Simulation summary

Formula  Symmetry  System  Theory  Result
monoclinic Si6CGe5  Cm  -  PBEsol  density of states N(E) averaged over approximately E_F ± 0.4 eV 0.099 states/eV per atom
trigonal Sn2GeSi  P3m1  bismuth dopant on a tin site (next to 4 Sn), 25% Bi doping  PBE+D3  density of states N(E) averaged over approximately E_F ± 0.4 eV 0.362 states/eV per atom
trigonal intermetallic Pt2CuAl2  P3m1  cobalt dopant on a platinum site (next to 5 Al, 3 Cu and 3 Pt), substitution level 1/12  PBEsol  density of states N(E) averaged over approximately E_F ± 0.4 eV 0.462 states/eV per atom
monoclinic hafnium zirconium titanium silicide HfZr2TiSi4  Pm  -  PBEsol  density of states N(E) averaged over approximately E_F ± 0.4 eV 0.346 states/eV per atom
monoclinic palladium nickel silicide PdNi3Si4  Pm  zinc dopant on a nickel site (site 3 of 3), 8.33% Zn doping  r2SCAN  density of states N(E) averaged over approximately E_F ± 0.4 eV 0.300 states/eV per atom
rhombohedral intermetallic PdAu  R-3m  +0.8% biaxial epitaxial strain on (0001), i.e. {111} referred to the cubic parent cell  r2SCAN  density of states N(E) averaged over approximately E_F ± 0.4 eV 0.586 states/eV per atom
rhombohedral hafnium niobium titanium silicide HfNb2TiSi4  R3m  neutral hafnium vacancy, 32-site supercell  vdW-DF-cx  density of states N(E) averaged over approximately E_F ± 0.4 eV 0.588 states/eV per atom
orthorhombic hafnium zirconium niobium nitride HfZrNb2N4  Pmm2  -  LDA  density of states N(E) averaged over approximately E_F ± 0.4 eV 0.371 states/eV per atom
TaIrSi  Pnma  Pd substituting for Ir, 1 in 8  optB88-vdW  density of states N(E) averaged over approximately E_F ± 0.4 eV 0.330 states/eV per atom
Sn2Ta2Se7S  -  atomically thin sheet  PBEsol  density of states N(E) averaged over approximately E_F ± 0.4 eV 0.342 states/eV per atom; E_mix (reference: TaSnS4 and TaSnSe4 sheets of the same type) -4.327 meV/atom
Pt2GeSi  Pmc21  neutral Pt vacancy (next to 4 Ge, 4 Pt and 2 Si), 32-atom cell  PBEsol  density of states N(E) averaged over approximately E_F ± 0.4 eV 0.258 states/eV per atom
orthorhombic intermetallic Ti2GaAl  Pmmm  neutral gallium vacancy, 32-site supercell  PW91  density of states N(E) averaged over approximately E_F ± 0.4 eV 0.869 states/eV per atom
Ta2NbC3  Immm  -  LDA  density of states N(E) averaged over approximately E_F ± 0.4 eV 0.338 states/eV per atom
hexagonal intermetallic YNiAl  P-62m  -  PBEsol  density of states N(E) averaged over approximately E_F ± 0.4 eV 0.723 states/eV per atom
tetragonal intermetallic FePtNi6  P4/mmm  neutral iron vacancy, 32-site supercell  PBEsol  density of states N(E) averaged over approximately E_F ± 0.4 eV 1.235 states/eV per atom; spin polarisation near the Fermi level -54.16 %; total magnetic moment per cell 25.01 Bohr magnetons; maximum site-projected spin moment 2.817 Bohr magnetons
rhombohedral intermetallic CuZn  R-3m  -  PBEsol  density of states N(E) averaged over approximately E_F ± 0.4 eV 0.274 states/eV per atom
rhombohedral titanium aluminum oxide TiAlO3  R3c  -  PBEsol  density of states N(E) averaged over approximately E_F ± 0.4 eV 0.495 states/eV per atom; spin polarisation near the Fermi level 91.61 %; maximum site-projected spin moment 0.679 Bohr magnetons; ΔE_mix vs. R-3c Al2O3 and R-3c Ti2O3 141.7 meV/atom
orthorhombic intermetallic MoAl2  Cmmm  -  LDA  density of states N(E) averaged over approximately E_F ± 0.4 eV 0.657 states/eV per atom
rhombohedral tetratantalum hafnium pentacarbide (HfTa4C5)  R-3m  nitrogen dopant on a carbon site (site 1 of 3), 5% N doping  r²SCAN+rVV10  density of states N(E) averaged over approximately E_F ± 0.4 eV 0.258 states/eV per atom
trigonal TiMoSe2Te2  P3m1  phosphorus dopant on a selenium site (next to 3 Ti), substitution level 1/8  vdW-DF-cx  density of states N(E) averaged over approximately E_F ± 0.4 eV 0.367 states/eV per atom
orthorhombic ZnCa2GeSi2  Pmm2  aluminum dopant on a zinc site, substitution level 1/4  PW91  density of states N(E) averaged over approximately E_F ± 0.4 eV 0.363 states/eV per atom
monoclinic Ni4SiGe3  Pm  neutral nickel vacancy (site 4 of 4), 32-site supercell  r2SCAN  density of states N(E) averaged over approximately E_F ± 0.4 eV 0.293 states/eV per atom
Au4Zn3Cd  R-3m  -  PBE  density of states N(E) averaged over approximately E_F ± 0.4 eV 0.297 states/eV per atom
orthorhombic Ti2GeSi3  C222  gallium dopant on a silicon site (next to 3 Ge, 6 Si and 5 Ti), substitution level 1/12  r2SCAN  density of states N(E) averaged over approximately E_F ± 0.4 eV 0.372 states/eV per atom